Simulation summary

When atomic phosphorus adsorbed on Si-terminated TaSi₂(10-12) is calculated with RPBE//rev-vdW-DF2 (remark: the same calculation in rev-vdW-DF2 missed its lab check), the formation energy (against PH3(g) and H2(g)) is -1.08 eV.

We ran r²SCAN on r²SCAN+rVV10 geometries on one N2 molecule in Al₂O₃ (amorphous) (diffusion bottleneck in a single cell, its center 1.42 Å from the closest atom of the guest-free glass, closest contact d(N–Al) = 1.99 Å) (remark: not checked against measurements; a learned potential made the glass; bonds of the glass change; for the intact gas, which may also react with the glass; one of the path's saddles is unconfirmed, so the barrier may be too low; a lower path may be missing) and found that its barrier to permeation (highest point of the easiest path through the glass, relative to the free gas) is 4.70 eV and its barrier to diffusion (highest point of the easiest path through the glass, relative to the lowest site) is 2.95 eV.

We ran PBEsol ΔSCF on r²SCAN+rVV10 geometries on an N atom (bonded to H and 2 C, and to Ti of the surface) of intact adsorbed HNMe2 on bare C54-TiSi2(001) (coverage 0.64 per nm²) (remark: its lab check passed, but had no case like this; the thin slab distorts; the surface is metastable, as it has a lower form) and found that its core-level N 1s binding energy (from the Fermi level, calibrated to one measured line) is 400.64 eV.

When the gas-phase reaction NH3 + SiH(NH2)3 → H2 + Si(NH2)4 (second reactant: a molecular model of a hydride on nitride; surface modeled: silicon nitride) is calculated with PBE0-D3(BJ)//ωB97X-D3(BJ) (remark: not checked against measurements), the reaction enthalpy at 298 K is -59.1 kJ/mol.

When the reaction O-H* + RuCp2 → O-Ru(C5H5)* + CpH (RuCp2 = bis(cyclopentadienyl)ruthenium) on β-Si₃N₄(0001) surface terminated with 6.0 OH nm⁻² and 6.0 NH nm⁻² (surface cell area 1.50 nm²) is calculated with ωB97M-V//r²SCAN+rVV10 (remark: r2SCAN+rVV10 missed its lab check on barriers; the slab has a lower form), the activation barrier (from the adsorbed state) is 2.17 eV and the transition-state energy (relative to the separated reactants) is 1.41 eV.

When Mg on Ge's site in zinc-blende GeSi (F-43m) is calculated with HSE06 hybrid DFT (remark: a charge may not be stable), the emission width at 300 K (electron capture at charge 0) is 0.20 eV.

We ran PBEsol ΔSCF on r²SCAN+rVV10 geometries on a C atom (in C4H13N2Zr; bonded to 3 H and N; C-N 1.44 Å) of the adsorbed product of the step O-Zr(NMe2)3* → O-ZrH(NMe2)2* + MeN=CH2 (earlier: Zr(NMe2)4 binds at O-H and loses NMe2 as HNMe2) on α-cristobalite SiO₂ (101) with silanol number α_OH = 4.9 nm⁻² (single silanols) (surface coverage 0.61 nm⁻²) (remark: not checked against measurements; the product may have lower forms) and found that its core-level C 1s binding-energy shift (relative to C bonded to 3 H and N in gaseous Zr(NMe2)4) is 0.45 eV.

When an O atom (of a hydroxyl; neighbours Ga at 1.89 Å (which has 4 O), Zn at 2.19 Å (5 O); H at 0.966 Å; 0.97 Å from the defect) at interstitial H (charge -1; as a hydroxyl; nearest metals Ga at 2.4 Å, Zn at 2.7 Å, Ga at 2.9 Å, In at 3.1 Å and In at 3.2 Å) in amorphous oxide with a metal composition of In:Ga:Zn = 1:3:2 is calculated with HSE06 ΔSCF on r²SCAN geometries (remark: a learned potential made the glass; metals trap two of the electrons, and in HSE06 such forms are almost never as stable as charge +1; includes a lasting rearrangement of the glass; without the cell's charged background, about 0.2 eV higher per unit of positive charge), the core-level O 1s binding-energy shift (relative to its element's mean in the defect-free film) is 0.44 eV.